Sr2LuBiO6 in Fm-3m
functional: r²SCAN
remark: doubtful
hole mass (harmonic mean over directions): 0.916 m_e

CsCuCdTe2 in Cmme
functional: AK13
remark: doubtful
hole mass (harmonic mean over directions): 1.167 m_e

K3InBr4 in I4/mmm
functional: PBEsol
hole mass (harmonic mean over directions): 0.378 m_e
shear modulus (Hill average): 7.64 GPa
Young's modulus (Hill average): 19.92 GPa
elastic constant C11: 39.61 GPa
elastic constant C12: 5.58 GPa

Pb2ZnSSe2 in Imm2
functional: PBEsol
hole mass (harmonic mean over directions): 0.535 m_e
shear modulus (Hill average): 14.82 GPa
Young's modulus (Hill average): 39.01 GPa
Poisson's ratio (Hill average): 0.317
longitudinal speed of sound in a polycrystal: 2.784 km/s